Task: estimate the DD-PBE0 on HSE06 geometries result for Mo incorporated on the Zr sublattice in monoclinic ZrO₂ (charge +1, spin 1/2, about C1 symmetry, nucleus: Zr with 7 O at 2.03 to 2.28 Å, 3.32 Å from the atom with the most spin) (remark: hardly checked against measurements for such a metal; the isotropic part is numerically unsure by about 3 MHz; the isotropic part lacks core polarization).
Answer: ⁹¹Zr isotropic hyperfine coupling constant -5.35 MHz